lithium zirconium nitride (Li2ZrN2) [P-3m1, trigonal] / G0W0 with the Bethe-Salpeter equation (from r2SCAN) / lowest G₀W₀-BSE excitation energy at Q = 0: 3.47 eV / theoretical binding energy of the exciton associated with the optical gap: 0.21 eV
Ga2 Ge1 Mg1 N4 [I-42m, tetragonal] / G0W0 with the Wannier-Mott model (from r2SCAN) / lowest G₀W₀-BSE excitation energy at Q = 0: 3.71 eV
Ba1 Mg2 Sb2 [P-3m1, trigonal] / G0W0 with the Wannier-Mott model (from r2SCAN) / lowest G₀W₀-BSE excitation energy at Q = 0: 2.38 eV